## fluorite-type PtSn2 (space group Fm-3m), Cu substituting for Pt, 25% Cu
r²SCAN results
lattice parameter a: 6.480 angstrom
average distance from the impurity site to the 8 nearest atoms: 2.789 angstrom
change in cell volume per atom: -0.198 %

## Au$_2$Ag$_3$ (space group Fdd2)
r²SCAN results
lattice parameter a: 9.850 angstrom
lattice constant b: 14.06 angstrom
unit-cell parameter c: 5.093 angstrom
mass per unit volume: 13.52 g/cm^3
average nearest-neighbor distance ⟨d$_{NN}$⟩: 2.809 angstrom
shortest interatomic contact: 2.805 angstrom

## CoPd$_2$ (space group C2/m)
r²SCAN results
lattice parameter a: 10.23 angstrom
lattice constant b: 2.730 angstrom
unit-cell parameter c: 6.215 angstrom
mass per unit volume: 10.86 g/cm^3
average nearest-neighbor distance ⟨d$_{NN}$⟩: 2.524 angstrom
interaxial angle β in the conventional cell: 106.6 deg

## Au$_5$Ag$_5$Sn$_2$ (space group C2/m), In-for-Sn substitution, on 1 of 6 sublattice sites
r²SCAN results
lattice parameter a: 12.83 angstrom
lattice constant b: 4.170 angstrom
unit-cell parameter c: 9.262 angstrom
average distance from the impurity site to the 12 nearest atoms: 2.963 angstrom
change in cell volume per atom: -0.312 %